Computed values

compound & symmetry & system & functional & remark & highest optical phonon frequency at Γ [cm^-1] \\
\hline
Zr$_{5}$Al$_{2}$ & C2/m & at 6 GPa & r²SCAN & without LO-TO splitting & 308 \\